1. cubic Ba2 O6 Sn1 Zr1 (space group Fm-3m): G0W0@r²SCAN calculated excess of the least direct gap over the band gap by G0W0, before the exciton 0.06 eV
2. hexagonal Br1 Ca1 H1 O1 (space group P63mc): G0W0@r²SCAN calculated excess of the least direct gap over the band gap by G0W0, before the exciton 0.00 eV
3. monoclinic H8 N2 S4 (space group C2): G0W0@r²SCAN calculated excess of the least direct gap over the band gap by G0W0, before the exciton 0.01 eV
4. orthorhombic B1 O4 P1 (space group C2221): G0W0@r²SCAN calculated excess of the least direct gap over the band gap by G0W0, before the exciton 0.00 eV